First-principles data

a free-standing (101) film of 8 cation layers cut from polar orthorhombic (Pca21) Hf0.5Zr0.5O2, polar axis c, Hf and Zr in alternate planes, with 3 H2O taken up on each face and 1 × (H⁺ taken off on the positive face and H⁺ added on the negative face) per 37 Å² cell | r2SCAN+rVV10 (remark: not checked against measurements) | surface stress along the cell's 5.04 Å edge (positive if tensile): 0.35 N/m | surface stress perpendicular to the cell's 5.04 Å edge (positive if tensile): 1.33 N/m | magnitude of the shear surface stress along the cell's 5.04 Å edge: 0.90 N/m